Relaxed structures from a DFT study of an ordered monolayer of the phosphonic acid C18H39O3P (R-PO(OH)2 → RPO3* + H2, R = octadecyl) on bare Ta(110)

They can include metastable forms, forms that only their symmetry keeps from distorting, and reference structures, such as a clean host or a free molecule. Many lattices were held, and may come from another functional. Learned potentials proposed many of the starting structures, and made any amorphous part.

A slab (36 C, 74 H, 6 O, 2 P and 28 Ta atoms), relaxed in rev-vdW-DF2 with the first 14 atoms held:
146
Lattice="-9.5081 2.6893 0 -0.9508 -5.3786 0 0 0 54" pbc="T T F"
Ta -2.852 -4.034 1
Ta -9.508 -1.345 1
Ta -6.656 -1.345 1
Ta -3.803 -1.345 1
Ta -0.951 -1.345 1
Ta -7.606 1.345 1
Ta -4.754 1.345 1
Ta -7.606 -2.689 3.329
Ta -4.754 -2.689 3.329
Ta -1.902 -2.689 3.329
Ta -8.557 0 3.329
Ta -5.705 0 3.329
Ta -2.852 0 3.329
Ta 0 0 3.329
Ta -9.524 -1.352 5.649
Ta -6.678 -1.335 5.622
Ta -3.784 -1.34 5.605
Ta -0.922 -1.334 5.644
Ta -4.777 1.332 5.629
Ta -2.835 -4.042 5.678
Ta -7.616 1.35 5.667
Ta -4.752 -2.665 7.699
Ta -7.578 -2.645 8.05
Ta -5.699 -0.071 8.049
Ta -1.891 -2.632 8.058
Ta -8.592 -0.023 8.071
Ta -2.891 -0.034 8.082
Ta -9.503 2.687 8.086
O -7.789 -3.002 10.044
O -1.153 -5.207 10.147
O -2.228 -2.901 10.068
O -5.806 0.055 10.107
O -8.34 0.272 10.119
O -2.738 0.368 10.102
P -2.368 -4.359 10.607
P -7.005 0.921 10.585
H -6.246 -2.906 11.976
H -0.964 -2.614 12.283
C -2.407 -4.226 12.402
C -6.944 1.104 12.368
H -3.34 -3.679 12.633
H -7.819 1.728 12.626
C -6.585 -3.575 12.788
H -1.553 0.14 12.833
H -9.805 -1.43 12.91
H -7.08 0.125 12.855
H -4.841 1.045 12.913
C -1.188 -3.466 12.951
H -5.117 -1.404 13.562
H -7.567 -2.015 13.9
C -6.744 -2.742 14.059
H -9.452 1.316 14.115
C -1.402 -2.938 14.373
H -2.302 -2.293 14.38
C -5.473 -1.982 14.439
H -4.669 -2.707 14.671
H -7.065 -3.381 14.902
C -9.713 0.557 14.878
H -8.829 -0.106 14.957
H -1.617 -3.775 15.067
H -4.013 0.281 15.181
H -6.464 -0.311 15.388
C -5.67 -1.044 15.63
H -9.35 -2.635 15.831
C -4.402 -0.296 16.044
H -1.293 -0.734 16.119
C -0.427 -1.418 16.212
H -3.614 -1.031 16.297
H -6.049 -1.623 16.494
C -8.707 2.069 16.655
H -3.894 -3.424 16.818
H -7.857 1.374 16.808
H -0.699 -2.153 16.995
H -5.404 1.378 16.983
C -4.617 0.64 17.234
H -8.302 -1.051 17.495
C -4.303 -3.999 17.672
H -1.202 -4.467 17.759
C -9.87 -2.48 17.921
H -2.574 0.64 17.94
H -5.012 0.058 18.088
C -8.627 -1.692 18.338
H -7.792 -2.397 18.522
H -2.865 -1.738 18.451
H -5.317 -2.322 18.592
H -9.232 2.236 18.752
C -4.533 -3.059 18.855
H -7.244 0.577 19.157
C -3.274 -2.318 19.302
H -9.664 -0.109 19.386
H -2.492 -3.056 19.569
C -8.84 -0.823 19.578
H -4.938 -3.638 19.708
C -7.591 -0.05 20.002
H -1.839 -0.06 20.096
H -6.77 -0.765 20.207
H -4.291 -0.645 20.223
H -9.18 -1.459 20.419
C -3.509 -1.382 20.488
H -7.15 -3.159 20.818
C -2.251 -0.643 20.943
H -8.625 1.554 21.02
H -1.471 -1.382 21.212
C -7.81 0.834 21.23
H -3.918 -1.964 21.336
C -6.561 1.602 21.663
H -1.78 -3.756 21.754
H -4.228 -4.354 21.864
H -5.747 0.883 21.884
H -8.167 0.21 22.072
C -2.493 0.289 22.131
H -6.122 -1.505 22.475
C -2.191 -4.347 22.595
H -8.55 -2.161 22.659
H -1.407 -5.084 22.86
C -7.74 -2.882 22.882
H -2.905 -0.297 22.975
C -6.492 -2.118 23.321
H -0.772 -2.094 23.435
H -5.683 -2.84 23.548
H -3.227 -2.69 23.522
H -7.157 1.879 23.725
C -2.443 -3.426 23.789
H -5.091 0.15 24.141
C -1.198 -2.682 24.271
H -7.522 -0.489 24.306
C -6.721 -1.217 24.536
H -2.858 -4.019 24.626
H -9.928 -0.727 24.555
C -5.467 -0.466 24.981
H -9.274 2.26 25.138
H -4.665 -1.196 25.206
H -2.243 -1.016 25.163
H -7.099 -1.828 25.379
C -1.472 -1.753 25.455
H -4.993 -3.57 25.83
C -0.223 -1.023 25.948
H -6.489 1.156 25.979
C -5.689 0.426 26.203
H -1.912 -2.342 26.282
H -8.971 0.952 26.304
C -4.425 1.167 26.641
H -0.453 -0.336 26.778
H -3.624 0.458 26.909
H -6.066 -0.193 27.038
H -5.563 -3.57 27.515
